Calculated properties

atomic N adsorbed on amorphous SiO2 with 4.1 F per nm², adsorbate density 0.69 nm^-2 by r2SCAN+rVV10 (remark: not checked against measurements; distant slab atoms move, so it may depend on the cell's size; one small patch, and a learned potential made the glass; the surface is metastable, as it has a lower form; a bond of the surface opens) => energy of adsorption, negative when adsorption is favorable -0.77 eV, adsorption energy relative to ½ N2 4.02 eV
adsorbed NH2 on a bare monoclinic HfO2 (-111) surface, non-dissociative adsorption, θ = 0.76 nm⁻² by rev-vdW-DF2//r2SCAN+rVV10 (remark: not checked against measurements) => energy of adsorption, negative when adsorption is favorable -1.33 eV
MoO2Cl2 on Si(111) whose top Si atoms each carry one H, non-dissociative adsorption, θ = 0.87 nm⁻² by rev-vdW-DF2//r2SCAN+rVV10 (remark: not checked against measurements; at best metastable, as a reacted form is lower in r2SCAN+rVV10) => energy of adsorption, negative when adsorption is favorable -0.30 eV
In(EtCp) adsorbed on hydroxylated α-Al2O3(0001), with 15.3 bridging OH per nm², non-dissociative adsorption, θ = 0.73 nm⁻² by RPBE-D3//r2SCAN+rVV10 (remark: not checked against measurements) => energy of adsorption, negative when adsorption is favorable -0.73 eV